Computed values

| formula | space group | theory | mean atomic volume [Å3/atom] |
|---|---|---|---|
| monoclinic zirconium disulfide | P2_1/c | r2SCAN | 21 |
| Nb4Mo | I4/m | HSE06 | 17 |